Simulation summary

With DFT (PBE), we obtain for Li substituting for Cd in defect chalcopyrite CdAl2Te4 (space group I-4) (1 in 5) an a-axis length of 6.258 Å, a c-axis lattice parameter of 11.88 Å, a mean distance between the dopant and its 4 nearest neighbours of 2.774 Å and a ΔV_atom/V_atom of -1.039 %.
Calculations on ordered Ga0.75Al0.25As (11-20) (space group P3m1) (6.0 Å film) with DFT (r2SCAN) yield a conduction band minimum below the vacuum level of 4.44 eV.
With DFT (r2SCAN), we obtain for Cs2FI (space group P4/mbm) a hole effective mass (harmonic mean over directions) of 0.783 mₑ.
With r²SCAN+D3(BJ), we obtain for a free-standing 2D crystal of gamma-indium(II) selenide (1 layer) an ionisation energy of 6.30 eV.
Calculations on the (11-20) surface of SiSn (space group P3m1) (8.5 Å film, hydrogen-capped) with DFT (PBEsol) yield a z_max − z_min of the non-H nuclei in the slab of 6.322 Å and a minimum pair distance r_min (H atoms omitted) of 2.335 Å.
Calculations on a Ge substitutional (site 1 of 2) in graphite (carbon) (space group P63/mmc) (1 in 36) with DFT-LDA (remark: doubtful: it includes the strain energy of another functional's geometry) yield a substitution energy E_sub of 5.28 eV.
Calculations on ordered Al0.25Ga0.75N (0 1 0) (space group Cm) (6.3 Å film) with DFT-LDA yield a conduction band minimum below the vacuum level of 4.00 eV.
With DFT (r2SCAN), we obtain for a neutral native Ge interstitial in ordered Sn1.5Ge1.5N4 (space group R3) (28-atom cell, from the pure elements) (remark: doubtful: it includes the strain energy of another functional's geometry) a formation energy E_f of 3.50 eV.
With rev-vdW-DF2, we obtain for ordered PtGe0.5Si0.5 (1 0 0) (space group Pmma) (9.8 Å film) (remark: doubtful) an E_vac − EF of 5.03 eV.
With PBE+D3, we obtain for In5Sb4Bi (11-20) (space group R3m) (7.0 Å film) (remark: doubtful: it includes the strain energy of another functional's geometry) a γ_surf of 0.52 J m-2.
Calculations on In2GaAsSb2 (11-20) (space group P3m1) (6.6 Å film) with DFT (r2SCAN) yield a calculated band gap of 0.48 eV.
With DFT (PBE), we obtain for CsKTe3 (1 1 0) (space group Cmc21) (6.9 Å film) a γ_surf of 0.13 J m-2.